Calculated properties

At the PBE0-D3(BJ)/SMD//B3LYP-D4 level, the aqueous reaction with reactants H2O and Si(OH)3(CH2F) and products CH3F and Si(OH)4 (purely implicit solvation in pure water, undissociated molecules at 1 M) (remark: checked against only a few measurements) shows a change in Gibbs energy on reaction at 25 °C of -117.6 kJ mol⁻¹. At the LC-ωPBE-D3(BJ)/SMD//B3LYP-D4 level, the aqueous reaction Si(CH3)2(OSiH3)(CH=CH2) + HF → SiF(CH3)2(CH=CH2) + SiH3(OH) (purely implicit solvation in pure water, undissociated molecules at 1 M) (remark: checked against only a few measurements; the continuum hydrates HF too weakly) shows a change in Gibbs energy on reaction at 25 °C of -31.6 kJ mol⁻¹. At the ωB97M-V/SMD//B3LYP-D4 level, the aqueous H2O2 + Ti(OH)3(OTiF2(OH)) reaction that gives TiF2(OH)(OOH) + Ti(OH)4 (purely implicit solvation in pure water, undissociated molecules at 1 M) (remark: checked against only a few measurements) shows a change in Gibbs energy on reaction at 25 °C of 10.4 kJ mol⁻¹ and an electronic energy of reaction of 25.8 kJ mol⁻¹. At the ωB97M-V/C-PCM//B3LYP-D4 level, the aqueous reaction with reactants S(O)2(OH)(OOH) and SiH(OH)2(SiH3) and products H2SO4 and SiH(OH)2(OSiH3) (purely implicit solvation in pure water, undissociated molecules at 1 M) (remark: checked against only a few measurements) shows a change in Gibbs energy on reaction at 25 °C of -572.7 kJ mol⁻¹. At the ωB97M-V/C-PCM//B3LYP-D4 level, HF + Sc(OH)2(NHScCl2(H2O))(H2O) = Sc(OH)2(NH2)(H2O) + ScFCl2(H2O) (aqueous, left to right) (purely implicit solvation in pure water, undissociated molecules at 1 M) (remark: checked against only a few measurements) shows a change in Gibbs energy on reaction at 25 °C of -93.3 kJ mol⁻¹. According to DLPNO-CCSD(T)/CBS//B3LYP-D4 plus ωB97M-V/SMD solvation, the aqueous reaction with reactants H2O and SiH3(OH) and products SiH2(OH)2 and H2 (purely implicit solvation in pure water, undissociated molecules at 1 M) (remark: checked against only a few measurements) has a change in Gibbs energy on reaction at 25 °C of -83.3 kJ mol⁻¹. According to ωB97M-V/SMD//B3LYP-D4, CH3COOH(aq) + SiF(OSiH3)3(aq) → SiF(OSiH3)2(OC(O)(CH3))(aq) + SiH3(OH)(aq) (purely implicit solvation in pure water, undissociated molecules at 1 M) (remark: checked against only a few measurements) has a change in Gibbs energy on reaction at 25 °C of 29.3 kJ mol⁻¹ and an electronic energy of reaction of 24.4 kJ mol⁻¹. At the ωB97M-V/SMD//B3LYP-D4 level, the aqueous reaction with reactants Si(CH3)(NH2)2(NHSiH3) and H2O2 and products Si(CH3)(NH2)2(OOH) and SiH3(NH2) (purely implicit solvation in pure water, undissociated molecules at 1 M) (remark: checked against only a few measurements) shows a change in Gibbs energy on reaction at 25 °C of -28.3 kJ mol⁻¹ and an electronic energy of reaction of -21.4 kJ mol⁻¹. At the ωB97M-V/SMD//B3LYP-D4 level, SiF3(NHCH3) + H3PO4 → CH3(NH2) + SiF3(OP(O)(OH)2) in aqueous solution (purely implicit solvation in pure water, undissociated molecules at 1 M) (remark: checked against only a few measurements) shows a change in Gibbs energy on reaction at 25 °C of -14.0 kJ mol⁻¹ and an electronic energy of reaction of -19.9 kJ mol⁻¹. According to r2SCAN-D4/SMD//B3LYP-D4, the aqueous reaction with reactants HCl and AlCl2(NH2)(H2O) and products NH3 and AlCl3(H2O) (purely implicit solvation in pure water, undissociated molecules at 1 M) (remark: checked against only a few measurements) has a change in Gibbs energy on reaction at 25 °C of 8.9 kJ mol⁻¹. At the LC-ωPBE-D3(BJ)/SMD//B3LYP-D4 level, the aqueous reaction with reactants HOCl and SiH2(OH)(SbH2) and products HCl and SiH2(OH)(OSbH2) (purely implicit solvation in pure water, undissociated molecules at 1 M) (remark: checked against only a few measurements) shows a change in Gibbs energy on reaction at 25 °C of -336.3 kJ mol⁻¹. According to r2SCAN-D4/SMD//B3LYP-D4, H3PO4 + TiF3(NH2) → NH3 + TiF3(OP(O)(OH)2) in aqueous solution (purely implicit solvation in pure water, undissociated molecules at 1 M) (remark: checked against only a few measurements) has a change in Gibbs energy on reaction at 25 °C of -46.7 kJ mol⁻¹. At the DLPNO-CCSD(T)/CBS//B3LYP-D4 plus ωB97M-V/SMD solvation level, the aqueous reaction with reactants NH2OH and GeH(GeH3)3 and products GeH(GeH3)2(ONH2) and GeH4 (purely implicit solvation in pure water, undissociated molecules at 1 M) (remark: checked against only a few measurements) shows a change in Gibbs energy on reaction at 25 °C of 23.3 kJ mol⁻¹. According to ωB97M-V/C-PCM//B3LYP-D4, the aqueous reaction with reactants SiF2(NHSiH3)2 and H2O2 and products SiH3(NH2) and SiF2(OOH)(NHSiH3) (purely implicit solvation in pure water, undissociated molecules at 1 M) (remark: checked against only a few measurements) has a change in Gibbs energy on reaction at 25 °C of -6.5 kJ mol⁻¹. According to DLPNO-CCSD(T)/CBS//B3LYP-D4 plus ωB97M-V/SMD solvation, the aqueous reaction with reactants H2O2 and Si(OH)3(SbH2) and products H2O and Si(OH)3(OSbH2) (purely implicit solvation in pure water, undissociated molecules at 1 M) (remark: checked against only a few measurements) has a change in Gibbs energy on reaction at 25 °C of -444.3 kJ mol⁻¹. At the r2SCAN-D4/SMD//B3LYP-D4 level, the aqueous reaction HF + Ge(OH)(OGeOH) → GeF(OH) + Ge(OH)2 (undissociated molecules at 1 mol/L in pure water, no explicit solvent) (remark: checked against only a few measurements; the continuum hydrates HF too weakly) shows a change in Gibbs energy on reaction at 25 °C of -40.1 kJ mol⁻¹.